First-principles data

With ωB97X-D3(BJ), we obtain for the product complex of the gas-phase ligand exchange WBr5 + GeH4 → WHBr4 + GeH3Br (doublet) a Ge-Br distance (bond that the reaction forms) of 2.34 Å and a Ge-Br Mayer bond order (bond that the reaction forms) of 0.87.